{"formula": "oxygen-deficient ZrO2 in the antipolar Pbca phase, with 3.12% of oxygen sites empty and no charge compensation", "case": "clamped to the polar phase's (111) plane at -2% biaxial strain, in its own lowest orientation, Zr32O62 cell", "xc": "r2SCAN+rVV10", "remark": "not checked against measurements", "shortest lattice parameter of the pseudocubic cell [angstrom]": 5.004, "intermediate pseudo-cubic cell parameter [angstrom]": 5.025, "longest cell edge in the pseudocubic setting [angstrom]": 5.223}
{"formula": "amorphous InZnO_x (In/Zn = 5/1)", "case": "random atom, defect-free", "xc": "LAK ΔSCF on r2SCAN geometries", "remark": "not checked against measurements; a learned potential made the glass", "site-averaged oxygen 1s core-electron binding energy shift (ΔCEBE) for the 16 sites bonded to 3 indium and 1 zinc atoms, relative to the oxygen mean in the defect-free film [eV]": 0.02, "mean O 1s core-level binding-energy shift over the 18 sites bonded to 4 In (relative to the O mean in the defect-free film) [eV]": 0.14, "mean Zn 2p core-level binding-energy shift over 14 sites (relative to the Zn mean in the defect-free film) [eV]": 0.04, "E_b(Zn 2p, lowest of 14 sites) − E_b(Zn 2p, defect-free film mean) [eV]": -0.31, "Zn 2p binding energy minus its mean over Zn atoms in the defect-free film, highest of 14 sites [eV]": 0.50, "1-standard-deviation spread of the Zn 2p XPS chemical shift over 14 sites [eV]": 0.23}
{"formula": "β-Ga2O3", "case": "carbon substitutional on oxygen, charge -1, spin 1/2, on the O site with 3 Ga at a mean 1.87 Å, about Cs symmetry, nucleus: Ga with 4 O at 1.84 to 1.85 Å, 3.36 Å from the atom with the most spin, mean of 2 alike", "xc": "PBEsol on HSE06 geometries", "remark": "the sign means little, as η is near 1", "⁶⁹Ga quadrupolar coupling constant C_Q [MHz]": -12.2}
{"formula": "the reaction chd* → cyclo[CH2CHCHCHCHCH]* + H* on Mo(110) precovered with 1.8 CH2CHCHCH2 per nm²", "case": "1.12 nm² cell, chd: 1,3-cyclohexadiene", "xc": "rev-vdW-DF2", "remark": "this method missed its lab check on clean surfaces' barriers; the layer has a lower arrangement that the search missed", "intrinsic activation energy of the surface step, from the adsorbed reactant [eV]": 0.19, "difference in gas-referenced transition-state energy between the covered and clean surfaces (covered − clean) [eV]": 0.22}
{"formula": "o-HfO2", "sg": "Pca21", "case": "strontium substitutional on hafnium complexed with a strontium substitutional on hafnium, charge 0, spin 1, about C1 symmetry, nucleus: Hf with 7 O at 2.02 to 2.27 Å, 4.01 Å from the atom with the most spin", "xc": "PBEsol on HSE06 geometries", "remark": "the electron may be partly the host's own", "Voronoi atomic spin population ρ [electrons]": 0.011}
{"formula": "clean TiN(100) surface after uptake of 5.6 S atoms/nm²", "case": "reaction 1/2 S2(g) → S(surface), 0.71 nm² cell", "xc": "rev-vdW-DF2//r2SCAN+rVV10", "remark": "not checked against measurements; a rebuilt layer, which a real surface needn't reach", "mean reaction energy between zero coverage and this coverage [eV]": -1.30, "avg. reaction energy, initial coverage 2.8 nm⁻², final coverage as stated [eV]": -1.26}
{"formula": "H-decorated O vacancy near the interface of amorphous ZrO2 on amorphous Al2O3", "case": "5.4 Å into the amorphous ZrO2 from interface 1", "xc": "HSE06", "remark": "one site in one model; includes a wider rearrangement of the stack; its depth differs with its charge; not checked against measurements", "E_b (positive if bound) vs. interstitial H 5.8 Å into amorphous ZrO2, E_F at the conduction band minimum of amorphous ZrO2 [eV]": 0.77}
{"formula": "single Pt atom adsorbed on the Ir(111) surface at a biaxial tensile strain of 1.5%", "xc": "PBEsol", "remark": "the same calculation in r2SCAN+rVV10 missed its lab check on metal adatoms", "adatom adsorption energy, E_ads = E(slab+atom) − E(slab) − E(atom) [eV]": -5.434}
{"formula": "tetragonal Ta2Si", "sg": "I4/mcm", "case": "free-standing (100) slab, 1.03 nm thick,, 10 atomic layers, both faces Si-terminated, 300 K, current along [001]", "xc": "RPBE on rescaled r2SCAN geometries", "remark": "not checked against measurements", "ballistic conductance divided by width (G_b/W) [G₀/nm]": 7.17, "ballistic conductance per unit area [×10¹⁵ S/m²]": 0.535, "ballistic conductance per area normalized to the bulk value": 1.08, "conductivity normalised by its bulk value at the same constant τ": 1.21}
{"formula": "ZrSiO4", "sg": "I41/amd", "case": "B on O's site", "xc": "r2SCAN with HSE06 band edges", "remark": "such peaks were too low in GaN", "luminescence band maximum for radiative capture of a hole by the defect with charge +2 [eV]": 1.78}
{"formula": "Si substituting for Al near the a-Al2O3/a-SiO2 interface", "case": "4.9 Å into the amorphous Al2O3 from interface 2, at a site bonded to 5 O, Fermi level at the VBM of amorphous Al2O3, against Si and fcc Al", "xc": "HISS", "remark": "one site in one model; includes a wider rearrangement of the stack; not converged with the cell's size; a hybrid's energy for a metal is a doubtful reference; not checked against measurements", "defect formation energy in charge state -1 [eV]": 9.01}
{"formula": "amorphous In-Ga oxide (In:Ga = 1:1)", "case": "O atom (neighbours Ga at 2.09 Å (which has 5 O), In at 2.13 Å (5 O), In at 2.25 Å (5 O), In at 2.51 Å (6 O)), defect-free, quenched sample 8, 1 eV broadening, energy scale calibrated to ZnO's measured peak", "xc": "LAK with a full core hole on r2SCAN geometries", "remark": "such values missed their lab check; a learned potential made the glass", "E_onset (O K-edge, σ = 0.25 Mb) [eV]": 531.22, "absorption-weighted mean photon energy ⟨E⟩ at the O K edge from 528 to 548 eV [eV]": 538.05, "energy position of peak 1 of 2 in the O K-edge X-ray absorption near-edge structure [eV]": 534.0, "O K-edge NEXAFS peak energy (2nd peak out of 2) [eV]": 537.5}
{"formula": "A-type La2O3", "case": "nickel substitutional on lanthanum, net spin 4 μB at charge +1 and 3 μB at charge 0", "xc": "HISS", "remark": "the same atoms are lower as another defect; such barriers missed their lab check, and real ones can be far lower", "ΔE_b for e⁻ capture (Marcus), initial charge state +1 [eV]": 2.47}
{"formula": "4H-SiC", "sg": "P63mc", "case": "Sc on Si's site next to interstitial O, 4H polytype, charge +1, spin 1, on the quasi-cubic site of Si, about C1 symmetry, nucleus: Sc with 1 O at 2.03 Å and 5 C at 2.08 to 2.63 Å, part of the defect, 2.48 Å from the atom with the most spin", "xc": "HSE06", "remark": "transition-metal guests' couplings missed their lab check; the ground state is unsure; the orbital term is left out, and may be large", "isotropic ⁴⁵Sc hyperfine coupling constant A_iso [MHz]": -9.72, "axial anisotropic part b of the scandium-45 hyperfine tensor (A∥ = a + 2b) [MHz]": 15.9}
{"formula": "the aqueous cleavage of the Si-O bond of SiF3-OSiH3 (a cluster model of SiO2) by HF2⁻", "case": "3 further explicit waters, etchant at 1 mol/L, associative path", "xc": "LC-ωPBE-D3(BJ)/SMD//B3LYP-D4", "remark": "this method missed its lab check", "overall free-energy barrier ΔG‡ (25 °C, largest climb from the reactants or any earlier minimum) [kJ/mol]": 27.7, "log10 of the pseudo-first-order Eyring rate constant per bond in s⁻¹ at 25 °C and 1 mol/L etchant": 7.9}
{"formula": "gas-phase dissociative ionization e⁻ + NiMe2(cod) → NiMe2⁺ + cod + 2 e⁻", "case": "cod: 1,5-cyclooctadiene", "xc": "r2SCAN-D4//ωB97X-D3(BJ)", "remark": "not checked against measurements", "0 K thermochemical threshold energy [eV]": 9.69}
{"formula": "gaseous SnH3(SiMe3)", "case": "name: trihydrido(trimethylsilyl)tin", "xc": "G0W0@ωB97X-D3(BJ)//ωB97X-D3(BJ)", "remark": "not checked against measurements", "ionization energy of occupied level 2, counted from the highest, degenerate levels grouped [eV]": 11.1, "ionization energy of occupied level 3, counted from the highest, degenerate levels grouped [eV]": 11.4, "ionization energy of occupied level 4, counted from the highest, degenerate levels grouped [eV]": 13.8, "ionization energy of occupied level 5, counted from the highest, degenerate levels grouped [eV]": 14.0, "ionization energy of occupied level 6, counted from the highest, degenerate levels grouped [eV]": 14.6, "ionization energy of occupied level 7, counted from the highest, degenerate levels grouped [eV]": 15.4}
{"formula": "monoclinic ZrO2", "case": "zinc substitutional on zirconium, net spin 1 μB at charge -1 and 0 μB at charge -2", "xc": "DD-r2SCAN", "remark": "one charge is never the lowest (negative U); the carrier changes its orbital on the way; such barriers missed their lab check, and real ones can be far lower", "classical electron-capture energy barrier from the crossing of the configuration-coordinate curves, initial charge -1 [eV]": 1.64, "ΔE_b for e⁻ capture (Marcus), initial charge state -1 [eV]": 1.99}
{"formula": "gas-phase reaction Ti(OMe)3(OSiMe3) → Ti(OMe)3 + OSiMe3", "xc": "PBE0-D3(BJ)", "remark": "not checked against measurements", "reaction entropy ΔS_r (298 K, 1 bar) [J/(mol K)]": 190}
{"formula": "hydroxyl-terminated wurtzite ZnO(0001) with bridging OH at a surface density of 5.6 nm⁻²", "case": "C atom (bonded to 3 H and N; C-N 1.47 Å; one of 2 alike) of intact adsorbed HfCp(NMe2)3, coverage 0.92 per nm²", "xc": "r2SCAN+rVV10", "remark": "the slab has an unscreened polarization field; partly dissociated, with a bond stretched by over 18%; a bond of the surface opens", "smallest bond length d(C–H) [angstrom]": 1.09, "distance from C to its farthest bonded H neighbor [angstrom]": 1.11, "z coordinate relative to the highest non-hydrogen atom of the slab without adsorbate [angstrom]": 1.4}
{"formula": "CH3 adsorbed on Si-terminated IrSi(011) (axes b < a < c) precovered with 4.4 PF3 per nm²", "case": "1.57 nm² cell", "xc": "optB88-vdW//rev-vdW-DF2", "remark": "the same calculation in rev-vdW-DF2 missed its lab check on clean surfaces", "adsorbate binding energy (negative = attractive) [eV]": -2.44, "change in E_ads with respect to the pristine surface (positive = less strongly bound) [eV]": 0.22}
{"formula": "product complex of the gas-phase ligand exchange Zn(C2H5)2 + Al(N(CH3)2)3 → Zn(N(CH3)2)(C2H5) + Al(N(CH3)2)2(C2H5)", "case": "singlet", "xc": "PW6B95-D3(BJ)//ωB97X-D3(BJ)", "remark": "not checked against measurements", "enthalpy relative to the separated reactants at 298 K [kJ/mol]": -136.4}
{"formula": "OsAl", "sg": "Pm-3m", "case": "free-standing 0.83 nm diameter [100] nanowire, 12 atoms per repeat, as Al6Os6", "xc": "r2SCAN", "remark": "this method missed its lab check on elements' work functions; magnetic here, unlike the bulk, perhaps spuriously", "Φ [eV]": 4.32}
{"formula": "a-InGaZnO (In:Ga:Zn = 10:1:1)", "case": "O atom (bonded to 4 In at 2.09 to 2.30 Å) (the lower in coupling of 2 such), defect-free, quenched sample 6", "xc": "r2SCAN", "remark": "such values missed their lab check; a learned potential made the glass", "C_Q(¹⁷O) [MHz]": 1.90, "EFG asymmetry parameter η": 0.59}